Calculated properties

hybrid DFT (HSE06) gives Ga substituting for Al in La4AgZn2Al (R-3m) (1 in 4) a N(E) within ~0.4 eV of EF of 0.778 states/eV per atom.